First-principles data

one Bi atom on free-standing monolayer 1H-MoS2 with Re in place of one Mo
functional: rev-vdW-DF2 on r2SCAN+rVV10 geometries
remark: not checked against measurements; assumes that the spin changes freely
through-sheet diffusion barrier from the deepest site: 6.73 eV

Re single atom + V_S(top) in free-standing GaS monolayer
functional: HSE06+rVV10 on r2SCAN+rVV10 geometries
remark: not checked against measurements; the top is a crossing of two electronic states; the highest hop lies on one face, not in the crossing; leaving the opening costs more
through-sheet diffusion barrier from the deepest site: 6.12 eV

one V atom on free-standing monolayer h-BN with a 21.8° tilt boundary of pentagons and heptagons, with N-N bonds
functional: rev-vdW-DF2 on r2SCAN+rVV10 geometries
remark: not checked against measurements
through-sheet diffusion barrier from the deepest site: 2.91 eV

single Ta atom on suspended pristine single-layer 1H-MoS₂, 6% biaxial tension applied
functional: rev-vdW-DF2 on r2SCAN+rVV10 geometries
remark: not checked against measurements; the top is a crossing of two electronic states
through-sheet diffusion barrier from the deepest site: 1.62 eV